DFT results

crystal, symmetry, system, theory, density of states within about 0.4 eV of the Fermi energy [states/eV per atom], spin polarization near EF [%], largest atomic spin magnetic moment [μ_B], average in-plane stress (σxx + σyy)/2 (tensile > 0) [GPa]
Fe9PtPdNi, Amm2, -3% equibiaxial strain in (100), DFT (PBEsol), 1.175, -31.55, 2.586, -4.175